Crystal & System & Functional & Remark & Result \\
\hline
Si(001)–HfO2 interface & O atom (bonded to 3 Hf at 2.01 to 2.13 Å; 0.1 Å from the defect's centre; 4.3 Å into the amorphous HfO2 from the interface) at an O vacancy (charge +2; 4.2 Å into the amorphous HfO2 from the interface) in a stack & HSE06 ΔSCF & atoms' shifts narrowly missed their lab check; one small model of the interface; includes a wider rearrangement of the stack; atoms move off their sites; the defect has rebonded away from its first site; not converged with the cell's size & core-level O 1s binding-energy shift (relative to the same atom without the defect) 0.44 eV \\
Si(110)–SiO2 interface & O atom (bonded to 2 Si at 1.64 to 1.67 Å with an angle of 120°; 1.5 Å from the defect's centre; 0.2 Å into the Si from the interface) at a Si vacancy (charge -1; spin moment 1 μB; 1.0 Å into the Si from the interface) in a stack & HSE06 ΔSCF & atoms' shifts narrowly missed their lab check; one small model of the interface; the mean of any spin-split line & core-level O 1s binding-energy shift (relative to the same atom without the defect) -0.33 eV \\
amorphous SiO2 with a monoclinic ZrO2(001) overlayer & O atom (bonded to 3 Zr at 2.06 to 2.11 Å; 5.9 Å into the monoclinic ZrO2 from the interface) in a stack & HSE06 ΔSCF & atoms' shifts narrowly missed their lab check; one small model of the interface & core-level O 1s binding-energy shift (relative to the mean line inside the monoclinic ZrO2) -0.23 eV \\
zinc monoxide & substitutional Zr impurity at the Zn site, charge +2, atom: O with 1 Zr at 1.99 Å and 3 Zn at 2.08 Å, 2.0 Å from the defect & r2SCAN ΔSCF & such values missed their lab check & core-level O 1s binding-energy shift (relative to the perfect crystal) 1.52 eV; initial-state part of the O 1s shift (relative to the perfect crystal) 1.57 eV; final-state (screening) part of the O 1s shift (relative to the perfect crystal) -0.05 eV \\
a-Al2O3/β-Ga2O3(-201) & O atom (bonded to 3 Al at 1.77 to 1.93 Å; 3.1 Å from the defect's centre; 3.2 Å into the amorphous Al2O3 from the interface) at an O vacancy with added F (charge +1; 0.9 Å into the amorphous Al2O3 from the interface) in a stack & PBEsol ΔSCF on HSE06 geometries & atoms' shifts narrowly missed their lab check; one small model of the interface; the glass has partly ordered; includes this model's interface dipole & core-level O 1s binding-energy shift (relative to the mean line inside the β-Ga2O3 without the defect) 0.55 eV; initial-state part of the O 1s shift (relative to the mean line inside the β-Ga2O3 without the defect) -0.28 eV; final-state (screening) part of the O 1s shift (relative to the mean line inside the β-Ga2O3 without the defect) 0.83 eV \\
anatase (titanium(IV) oxide) & H interstitial, charge +1, atom: O with 1 H at 0.98 Å and 3 Ti at 2.09 to 2.18 Å, 1.0 Å from the defect & r2SCAN ΔSCF & such values missed their lab check; r2SCAN's shift here is over 25% off that measured for like bonds & core-level O 1s binding-energy shift (relative to the perfect crystal) 1.84 eV; initial-state part of the O 1s shift (relative to the perfect crystal) 0.87 eV; final-state (screening) part of the O 1s shift (relative to the perfect crystal) 0.97 eV \\
corundum (aluminum(III) oxide) & H–Ge complex (H_i–Ge_Al), charge 0, atom: O with 3 Al at 1.83 to 1.95 Å and 1 Ge at 2.02 Å, 2.0 Å from the defect & HSE06 ΔSCF on r2SCAN geometries & such values missed their lab check & core-level O 1s binding-energy shift (relative to the perfect crystal) -0.54 eV \\
amorphous form of InGaZnO4 & O atom (neighbours Zn at 1.94 Å (which has 5 O), Zn at 2.06 Å (4 O), In at 2.08 Å (5 O), In at 2.17 Å (5 O)), defect-free, quenched sample 1 & LAK ΔSCF on r2SCAN geometries & not checked against measurements; a learned potential made the glass & core-level O 1s binding-energy shift (relative to its element's mean in the defect-free film) -0.03 eV \\
low quartz (silicon(IV) oxide) & Pt interstitial, charge +2, atom: O with 2 Si at 1.69 Å and 1 Pt at 2.00 Å, 2.0 Å from the defect & PBEsol ΔSCF on r2SCAN geometries & such values missed their lab check & core-level O 1s binding-energy shift (relative to the perfect crystal) 3.38 eV \\
monoclinic HfO2(001) on amorphous SiO2 & O atom (bonded to 1 Si at 1.67 Å and 2 Hf at 2.10 to 2.11 Å; 2.3 Å from the defect's centre; 0.3 Å into the monoclinic HfO2 from the interface) at an O vacancy (charge +1; spin moment 1 μB; 2.6 Å into the monoclinic HfO2 from the interface) in a stack & r2SCAN ΔSCF on HSE06 geometries & atoms' shifts narrowly missed their lab check; one small model of the interface; the mean of any spin-split line & core-level O 1s binding-energy shift (relative to the same atom without the defect) 0.67 eV \\
hydroxylated m-HfO2(-111) slab with 2.3 singly coordinated and 2.3 bridge-bonded OH groups per nm² of surface & O atom (bonded to C) of intact adsorbed Mo(CO)6, coverage 0.76 per nm² & r2SCAN ΔSCF on r2SCAN+rVV10 geometries & not checked against measurements; a bond of the surface opens & core-level O 1s binding-energy shift (relative to O bonded to C in gaseous hexacarbonylmolybdenum) -1.79 eV; initial-state part of the O 1s shift (relative to O bonded to C in gaseous hexacarbonylmolybdenum) -0.72 eV; final-state (screening) part of the O 1s shift (relative to O bonded to C in gaseous hexacarbonylmolybdenum) -1.07 eV \\
monoclinic gallium sesquioxide & vacancy–vacancy complex (Vac_O–Vac_O), charge +2, on the O site with 3 Ga at 1.84 to 1.94 Å, atom: O with 4 Ga at 1.93 to 2.10 Å, 2.5 Å from the defect & r2SCAN ΔSCF & such values missed their lab check & core-level O 1s binding-energy shift (relative to the same site in the perfect crystal) 1.04 eV; core-level O 1s binding-energy shift (relative to the mean over O's sites in the perfect crystal) 1.15 eV; initial-state part of the O 1s shift (relative to the same site in the perfect crystal) 1.16 eV; final-state (screening) part of the O 1s shift (relative to the same site in the perfect crystal) -0.12 eV \\